Task: estimate the r2SCAN meta-GGA result for Au<sub>2</sub>MnMg in P4/mmm, No. 123.
Answer: average Bader volume of Mg 5.7 Å³, average Bader volume of Mn 11.4 Å³ and average Bader volume of Au 25.5 Å³

Task: estimate the r2SCAN+rVV10 result for germanium antimonide (GeSb) in C2/m, No. 12.
Answer: average Bader volume of Ge 23.7 Å³ and average Bader volume of Sb 32.6 Å³

Q: What does r2SCAN+U+rVV10 give for Fe<sub>2</sub>LiRbBr<sub>8</sub> in C2/m, No. 12?
A: The average Bader volume of Rb is 30.1 Å³, the average Bader volume of Li is 3.9 Å³, the average Bader volume of Fe is 12.4 Å³ and the average Bader volume of Br is 39.2 Å³.

Q: What does r2SCAN meta-GGA give for RuNiP in F-43m, No. 216?
A: The average Bader volume of Ni is 10.7 Å³, the average Bader volume of Ru is 15.1 Å³ and the average Bader volume of P is 12.3 Å³.